{"formula": "Nb₈KO₁₄", "sg": "#10", "xc": "DFT (r2SCAN)", "remark": "the magnetic order is undecided", "maximum on-site magnetic moment [μB]": 0.06, "Js [T]": 0.04, "absolute value of the spin polarization at EF [%]": 97}
{"formula": "SnTi₃C", "sg": "#221", "xc": "DFT (r2SCAN)", "maximum on-site magnetic moment [μB]": 0.42, "Js [T]": 0.00, "absolute value of the spin polarization at EF [%]": 0.00, "E(lowest non-FM order) − E(FM) [meV per magnetic atom]": -14}
{"formula": "Mg3In2Ge3Te9", "sg": "P3m1", "xc": "r2SCAN+rVV10", "remark": "the magnetic order is undecided", "maximum on-site magnetic moment [μB]": 0.14, "Js [T]": 0.01, "absolute value of the spin polarization at EF [%]": 21}
{"formula": "FeGa7(BAs4O16)(AsO4)5", "sg": "C2", "xc": "r2SCAN+U", "remark": "the magnetic order is undecided", "maximum on-site magnetic moment [μB]": 3.84}